Simulation summary

1. Bi₁₀O₁₂(SeO₄)₃ (C2, no. 5), Pb_Bi defect, Wyck. 4c, x/a = 0.24, y/b = 0.5, z/c = 0.82: DD-RSH-CAM (remark: further charges may be stable) ε(2+/−) − Ev 1.69 eV, Ec − ε(2+/−) 3.13 eV
2. Be(H2PO2)2 (P41212), (001) surface, ending in H over P, from the bulk band edges: HSE06 CBM depth below vacuum -0.31 eV
3. Ba₂ZrRuO₆ (Fm3̄m, no. 225), dilute N_O defect: r²SCAN solution energy referenced to the solute chemical potential at saturation 1.48 eV, volume change of the host lattice 1.8 Å³ per solute atom, impurity magnetic moment 0.4 Bohr magnetons
4. Ni3Pt4Sn (I4/mmm), (001) surface, ending in half a plane of NiSn over 2 Pt: r²SCAN change in distance of the outermost Sn atoms from the slab midplane on relaxation -0.07 Å, change in distance of the outermost Ni atoms from the slab midplane on relaxation -0.40 Å
5. (111)-oriented IrPdB surface (Fdd2, no. 43), Pd termination above Pd and Pd: r²SCAN E_vac − EF 4.73 eV
6. BiIn2GaS6 (P21/m), Pb on Bi's site, in the growth that favours it most: r2SCAN+rVV10 with HSE06 band edges (remark: further charges may be stable) energy of formation for net charge +3 with the electron chemical potential at the VBM -0.42 eV, energy of formation for net charge +2 with the electron chemical potential at the VBM 0.15 eV, energy of formation for net charge +1 with the electron chemical potential at the VBM 0.58 eV, energy of formation for net charge 0 with the electron chemical potential at the VBM 1.38 eV, energy of formation for net charge -1 with the electron chemical potential at the VBM 1.64 eV
7. rutile SnO2 (P42/mnm), Ga on Sn's site next to interstitial H: HSE06 pairing energy (isolated defects minus complex) for (Ga_Sn-Hᵢ)⁺ formed from Ga_Sn⁰ + Hᵢ⁺ 0.38 eV, pairing energy (isolated defects minus complex) for (Ga_Sn-Hᵢ)⁰ formed from Ga_Sn⁻ + Hᵢ⁺ 0.80 eV
8. (010)-oriented Ta₄W₃Fe surface (Pmmm, no. 47), Ta₂WFe termination above Ta₂W₂: r²SCAN E_vac − EF 4.62 eV